Computed values

When In2AlNP2(010) (Imm2) (9.8 Å film) is calculated with LDA (remark: doubtful: the gap is so narrow that the bands may be crossed or inverted), the calculated direct band gap is 0.041 eV.